Computed values

Crystal & Space group & System & Functional & Remark & Result \\
\hline
gaseous Mo(EtCp)2 & - & name: bis(ethylcyclopentadienyl)molybdenum & ωB97M-V//ωB97X-D3(BJ) & - & ΔE for cation relaxation from the neutral equilibrium structure -0.16 eV; energy of the relaxed anion relative to the anion at the neutral geometry -0.03 eV \\
gaseous SiMe3(iPr) & - & name: isopropyltrimethylsilane & ωB97X-D3(BJ) & - & center-to-ligand d_min(Si–C) 1.876 Å; longest Si–C distance from the central atom to a ligand 1.887 Å; smallest C–Si–C valence angle 109 degrees; maximum C-Si-C angle 110 degrees \\
fluorosilicate glass (SiOF) with 7% F (modelled as Si36F8O68) & - & one HCl molecule, at one cell's bottleneck, in a ring of 11 Si and 11 O atoms, centred 2.2 Å from the nearest atom of the undisturbed glass, closest contact H to F 2.31 Å & rev-vdW-DF2 on r2SCAN+rVV10 geometries & not checked against measurements; the glass is a bond-switching model & activation energy of permeability (peak of the lowest-barrier path across the glass, gas-phase reference) 0.69 eV; diffusion activation energy ED (maximum along the most favourable pathway through the glass, measured from the most stable site) 1.06 eV \\
alpha-GaN & - & complex formed by B replacing Ga and a Ga vacancy, charge -1, spin 1, about C1 symmetry, nucleus: Ga with 4 N at 1.92 to 1.99 Å, 3.62 Å from the atom with the most spin & PBEsol on HSE06 geometries & - & ⁶⁹Ga nuclear quadrupole coupling eQV_zz/h 16.6 MHz; site spin magnetisation (Voronoi-cell integration) -0.002 electrons \\
complexation equilibrium [Sr(H2O)9]²⁺ + SO4²⁻ ⇌ [Sr(SO4)(H2O)7] + 2 H2O in water & - & ligand, in any protonation state: sulfate & LC-ωPBE-D3(BJ)/SMD//B3LYP-D4 with no outer waters & the same calculation in ωB97M-V/SMD missed its lab check; the method's mean absolute error on like measurements is 8.8 log units & log K for binding at 25 °C 7.2 \\
the gas-phase reaction Si(CH3)3(N(CH3)2) → Si(CH3)3(N(CH2)(CH3)) + H & - & - & PBE0-D3(BJ) & not checked against measurements & reaction enthalpy ΔrH at T = 298 K 363.3 kJ/mol; entropy change on reaction at a temperature of 298 K and a pressure of 1 bar 128 J/(mol K) \\
GaAs & F-43m, no. 216 & ordered alloy formed by replacing 1 out of every 8 Ga atoms with B, F-43m Ga7BAs8 cell, zero net charge, (111)[11-2] shear deformation with all other strains free to relax & DFT (r2SCAN) & - & strain normal to the shear plane at 1.4% shear strain 0.0 %; strain normal to the shear plane at 3.5% shear strain 0.0 %; strain normal to the shear plane at 7% shear strain 0.1 %; strain normal to the shear plane at 10.5% shear strain 0.2 %; strain normal to the shear plane at 14% shear strain 0.2 %; strain normal to the shear plane at 17.5% shear strain 0.3 % \\
amorphous InGaZnO4 with a low mass density of 4.75 g cm⁻³ & - & O atom (bonded to 1 In, 1 Ga and 1 Zn; 3.60 Å from the defect) at interstitial H (charge -1; as a hydroxyl; nearest metals Zn at 2.6 Å, In at 2.8 Å, In at 2.8 Å, Zn at 2.9 Å and Zn at 3.1 Å) & DFT (r2SCAN) & such values missed their lab check; a learned potential made the glass; it may ionize in a larger cell; metals trap two of the electrons, and in HSE06 such forms are almost never as stable as charge +1; the sign means little, as η is near 1 & ¹⁷O quadrupolar coupling constant C_Q -4.73 MHz; asymmetry parameter of the nuclear quadrupole interaction 0.96 \\
Mo & Im-3m, no. 229 & P randomly substituted for Mo, N_defects/N_sites = 12.0/100 & DFT (PBEsol) & - & calculated density 9.90 g/cm^3; volumetric strain with respect to the ideal crystal with an equal number of sites (error bar of at least 0.5 percentage points) -2.8 % \\
a-SiCN:H with 21 at.% H (modeled as Si46N32C26H28) & - & reaction Si-H + HF → Si-F + H2 of one molecule with one Si-H bond, at the bond with the lowest TS energy found & PBE0-D3(BJ) on r2SCAN+rVV10 geometries & barely checked against measurements; the glass is a bond-switching model; this glass's gap and easiest reactions may be those of defects; probably about 0.2 eV too low, to judge by coupled cluster on molecules; a higher saddle may lie on the way & activation energy relative to the molecule's lowest-energy state next to the bond 0.79 eV \\
amorphous 2:1:1 indium-gallium-zinc oxide & - & In atom (bonded to 6 O; 3.80 Å from the defect) at an O vacancy holding one H (charge +1; as H on metal; the missing O was bonded to 2 In and 2 Zn; nearest metals Zn at 2.0 Å, In at 2.2 Å, In at 2.2 Å, Zn at 2.5 Å and Zn at 3.5 Å) & LAK on r2SCAN geometries & such values missed their lab check, which had only other elements; a learned potential made the glass & ¹¹⁵In NMR quadrupolar coupling parameter C_Q -91 MHz \\
monoclinic Hf0.5Zr0.5O2 of space group P21/c doped with Gd (6.25% of cation sites) and Sc (6.25% of cation sites), compensated by vacancies on 3.12% of O sites & - & fully relaxed Hf14Zr14Gd2Sc2O62 supercell, one special quasi-random structure & r2SCAN+rVV10 & not checked against measurements & average high-frequency dielectric constant ε∞ 4.60 \\
porous low-k organosilicate glass (SiCOH) with two methyl groups per three Si atoms (simulated as Si27C18O45H54) & - & reaction Si-CH3 + H2 → Si-H + CH4 of one molecule with one Si-CH3 bond, scission of a representative 1.84 Å bond, with 3 O and 1 C around the attacked silicon and 3 H and 1 Si around the leaving carbon, whose other bonds lie 111°, 111° and 111° from it & PBE0-D3(BJ) on r2SCAN+rVV10 geometries & barely checked against measurements; the glass is a bond-switching model; other bonds change too; probably about 0.2 eV too low, to judge by coupled cluster on molecules & TS energy (relative to the isolated molecule and bare glass) 3.03 eV; activation energy relative to the molecule's lowest-energy state next to the bond 3.13 eV \\
gas-phase reaction TaO2(OH)⁻ → TaO2 + OH⁻ & - & - & ωB97M-V//ωB97X-D3(BJ) & not checked against measurements & dissociation energy D_0 5.66 eV \\
isolated N⁰–Al⁰ atom pair & - & lowest-energy state found, with respect to the isolated atoms & scalar-relativistic r2SCAN & not checked against measurements & potential energy of interaction with the atoms 0.7 Å apart 88.97 eV; potential energy of interaction with the atoms 0.8 Å apart 57.35 eV; potential energy of interaction with the atoms 0.9 Å apart 37.28 eV; potential energy of interaction with the atoms 1 Å apart 23.22 eV; potential energy of interaction with the atoms 1.1 Å apart 13.21 eV; potential energy of interaction with the atoms 1.2 Å apart 6.460 eV \\
pristine Ru(0001) & - & surface Ru atom (bonded to H and 9 Ru; level with the adsorbate-free surface's top heavy atom; one of 2 alike) beside reacted B2H6 (split into B2H5 (on Ru) and H (on Ru)), coverage = 0.99/nm2 & r2SCAN on r2SCAN+rVV10 geometries & other products may be lower & Bader charge on Ru in the ground state 0.03 e; net Bader charge of the core-ionized ruthenium atom, core-hole charge included -0.25 e \\